HfZr$_{2}$S$_{2}$Se$_{4}$ [P3m1, No. 156]
functional: rVV10
formation energy per atom: -1.44 eV per atom

InAgMg$_{2}$S$_{4}$ [I$\bar{4}$2m, No. 121]
functional: DFT (r2SCAN)
remark: without LO-TO splitting
highest phonon wavenumber at q = 0 (without LO–TO splitting): 344 cm^-1

Al$_{2}$GaP$_{3}$ [P3m1, No. 156], -1.6% uniaxial deformation along [0001]
functional: AM05
calculated minimum direct energy gap: 1.897 eV

hexagonal LiIBr2 [No. 194], uniaxial [1-100] strain of -2%
functional: LAK
calculated VBM–CBM gap: 1.08 eV

Na2CaSnBr6 [R3]
functional: HLE17
calculated minimum direct energy gap: 4.208 eV

LaFeGe3 [I4mm]
functional: hybrid DFT (HSE06)
lowest zone-center optical phonon frequency (negative if imaginary): 101.6 cm^-1

Zn$_{2}$ZrHf [P4/mmm, No. 123]
functional: DFT-PBEsol
ν$_{H}$: 0.311
longitudinal wave velocity of the polycrystalline aggregate: 4.524 km/s
transverse wave speed c$_{T}$ in a polycrystalline solid: 2.367 km/s
Debye temperature (elastic): 303.3 K

B20 cobalt monosilicide, -1.5% uniaxial deformation along [111]
functional: DFT (r2SCAN)
a-axis lattice constant: 4.373 angstrom
crystal density: 6.913 g/cm³
nearest-neighbor distance averaged over all atoms: 2.290 angstrom
shortest bond length from Co to its first coordination sphere: 2.265 angstrom
maximum distance from Co to its first-shell neighbors: 2.717 angstrom
average transverse strain: 0.409 %
measured: unstrained CoSi (P213): a = 4.433 Å (single crystal, X-ray diffraction); unstrained CoSi (cubic, P213): density = 6.65 g/cm³

Sb$_{2}$Te$_{2}$SeS [P$\bar{1}$, No. 2]
functional: DFT (LDA)
VRH shear modulus G: 13.43 GPa
Hill Young's modulus E$_{H}$: 34.86 GPa
ω$_{max}$(Γ) of the simulation cell: 274.5 cm^-1
mixing enthalpy with respect to C2/m SbTeSe and C2/m SbTeS: 3.373 meV atom⁻¹
ν$_{H}$: 0.298
longitudinal wave velocity of the polycrystalline aggregate: 2.763 km/s

Zr2CuZn6 [P6/mmm]
functional: DFT (r2SCAN)
electron-phonon resistivity at 300 K: 36.4 μΩ cm

Cs2GeCl2Br2 [I4/mmm]
functional: DFT (r2SCAN)
volume per atom: 36.2 A^3/atom

AlGa$_{3}$PAs$_{3}$ [P3m1, No. 156], -2% (0001) biaxial strain
functional: DFT (r2SCAN)
calculated minimum direct energy gap: 1.542 eV